| crystal | symmetry | case | functional | remark | result |
|---|---|---|---|---|---|
| Sr3SiO5 (strontium oxyorthosilicate) | P4/ncc | Re_Sr (6-fold site), 1 in 12 | HSE06 hybrid DFT | doubtful: two programs disagree under PBEsol | largest spin moment on one atom 2.556 μB |
| AuSn(110) slab | P4/mmm | 4.9 Å film | r2SCAN meta-GGA | doubtful | density of states within about 0.2 eV of the Fermi level 0.507 states/eV per atom |
| ScIn2AlN4 | Amm2 | Cd substituting for Sc, 1 in 4 | MS-B86bl | - | calculated widest gap near the Fermi level 0.730 eV; calculated gap between filled and empty levels 0.283 eV |
| CaLaS2 | P4/mmm | - | SevenNet-l3i5 (machine-learned potential) | - | shear modulus (Hill average) 27.90 GPa; Young's modulus (Hill average) 73.30 GPa; elastic constant C11 100.3 GPa; elastic constant C12 68.71 GPa; elastic constant C13 27.68 GPa; elastic constant C33 140.7 GPa |
| Na4H8InBO8Cl2 | P-4m2 | - | SevenNet-l3i5 (machine-learned potential) | - | transverse speed of sound in a polycrystal 2.587 km/s; elastic Debye temperature 373.4 K |
| MoPt3 | P4/mmm | Mn_Mo, 1 in 9 | DFT (PBEsol) | - | density of states within about 0.4 eV of the Fermi level 0.824 states/eV per atom; spin polarisation near the Fermi level 2.57 %; net spin moment of the cell 2.951 μB; largest spin moment on one atom 3.129 μB |
| Li2O (lithia) | P4_2/mnm | (001) slab, 10.7 Å film | DFT (PBEsol) | - | surface energy 1.2 J/m² |
| Ta2NbW3Mo6 | Immm | - | PET-OMat-S (machine-learned potential) | - | shear modulus (Hill average) 103.9 GPa; Young's modulus (Hill average) 273.5 GPa; Poisson's ratio (Hill average) 0.316; longitudinal speed of sound in a polycrystal 5.379 km/s; transverse speed of sound in a polycrystal 2.788 km/s; elastic Debye temperature 365.8 K |